Simulation summary

Within r2SCAN, CdPt3O6 in Cmmm, No. 65 is found to have a shear modulus of 77 GPa and an elastic modulus (E) of 207 GPa.

Within r2SCAN, La2W2O9 in P-1, No. 2 is found to have a shear modulus of 43 GPa and an elastic modulus (E) of 112 GPa.

Within r2SCAN+rVV10, Cd6InSb4I3 in R3, No. 146 is found to have a shear modulus of 10 GPa and an elastic modulus (E) of 28 GPa.

Within r2SCAN, Au2In4Bi in R-3m is found to have a shear modulus of 17 GPa and an elastic modulus (E) of 48 GPa.

WBO4 in I41/amd, No. 141 was studied in r2SCAN+U, where its shear modulus equals 129 GPa and its elastic modulus (E) equals 334 GPa.

GeSeS in I-42d was studied in PBEsol, where its shear modulus equals 2 GPa and its elastic modulus (E) equals 5 GPa.

Within r2SCAN+D4, AlSi3Te6 in P312, No. 149 is found to have a shear modulus of 17 GPa and an elastic modulus (E) of 42 GPa.

La2AlI3 in P-3m1, No. 164 was studied in PBEsol, where its shear modulus equals 10 GPa and its elastic modulus (E) equals 24 GPa.

Within r2SCAN, MoO2F2 (molybdenum dioxydifluoride) in R32, No. 155 is found to have a shear modulus of 9 GPa and an elastic modulus (E) of 22 GPa.

CuIn in P63/mmc, No. 194 was studied in r2SCAN+rVV10, where its shear modulus equals 18 GPa and its elastic modulus (E) equals 51 GPa.

Within LDA, AcSn3 in Pm-3m, No. 221 is found to have a shear modulus of 28 GPa and an elastic modulus (E) of 73 GPa.

Experimentally, ZnO (P63mc) has a Young's modulus of 123.5 GPa (ceramic, pore-free). Experimentally, ZnO (zincite, P63mc) has a shear modulus of 44.2 GPa (polycrystal, 298 K, 99% dense, ultrasonic interferometry). body-centered tetragonal zinc monoxide was studied in r2SCAN+rVV10, where its shear modulus equals 32 GPa and its elastic modulus (E) equals 89 GPa.

Within r2SCAN, In2SbTe in P4/mmm, No. 123 is found to have a shear modulus of 28 GPa and an elastic modulus (E) of 71 GPa.

Within r2SCAN, Sc2N4S in Fd-3m, No. 227 is found to have a shear modulus of 135 GPa and an elastic modulus (E) of 338 GPa.

CdTeSe in P213, No. 198 was studied in r2SCAN, where its shear modulus equals 18 GPa and its elastic modulus (E) equals 49 GPa.

TaW6 in R-3m, No. 166 was studied in r2SCAN+D4, where its shear modulus equals 148 GPa and its elastic modulus (E) equals 383 GPa.